DFT results

We ran LDA on BiAgS2 in R-3m (remark: doubtful: it includes the strain energy of another functional's geometry) and found that its E_form is -0.32 eV atom⁻¹. As measured, BiAgS2 (phase not stated) has a formation enthalpy of -118.6 kJ/mol (298 K, EMF).

When Al2CuRu in P4/mmm is calculated with PBEsol, the E_form is -0.51 eV atom⁻¹.